Calculated properties

orthorhombic sodium cuprate(III) (Pmmn) by r2SCAN+U+rVV10 -> heat of formation -1.1 eV/atom
monoclinic ordered Sn0.75Ge0.25Se (Pm) by r2SCAN+rVV10 -> heat of formation -0.4 eV/atom